Task: estimate the r2SCAN+D4 result for Sc$_{6}$TaTe$_{7}$I$_{7}$ in P-3.
Answer: mean atomic volume 33.4 Å^3/atom

Task: estimate the r²SCAN result for Sr$_{7}$Ru$_{12}$O$_{36}$(O$_{2}$)$_{2}$ in P-1.
Answer: calculated density 4.94 g/cm3 and energy above the lowest-energy combination of other phases 22 meV per atom

Q: What does r2SCAN+rVV10 give for the (100) facet of KMgAs in P4/nmm (atoms: as cut)?
A: The ionization energy (IE) calculated with a semilocal XC functional is 4.15 eV and the χ (semilocal DFT) is 2.08 eV.

Task: estimate the r²SCAN result for Ir$_{3}$Pt$_{5}$P$_{3}$ in R3m.
Answer: calculated density 16.20 g/cm3, energy above the lowest-energy combination of other phases 90 meV per atom, E$_{coh}$ per atom 5.77 eV/atom and density of states at the Fermi level 0.35 per eV per atom

Q: What does r²SCAN give for NaAg$_{3}$Ti$_{4}$O$_{12}$ in Im-3?
A: The calculated density is 5.64 g/cm3, the energy above the lowest-energy combination of other phases is 40 meV per atom, the E$_{coh}$ per atom is 5.29 eV/atom and the density of states at the Fermi level is 0.36 per eV per atom.

Q: What does r²SCAN give for ZnBeO$_{2}$ in Pca2$_{1}$?
A: The calculated density is 4.90 g/cm3, the energy above the lowest-energy combination of other phases is 36 meV per atom and the E$_{coh}$ per atom is 4.98 eV/atom.

Q: What does GGA-PBEsol give for the (011) surface of Ti3BN in Cmcm?
A: The work function φ is 3.77 eV.

Q: What does r²SCAN give for the (001) facet of NiFeTi$_{3}$Mo$_{17}$S$_{39}$ in P1 (remark: on the Fe side of (001), O next to Fe, H to Mo and Ti)?
A: The r2SCAN energy of H$_{2}$O fragments coadsorbed on neighboring sites is -0.99 eV.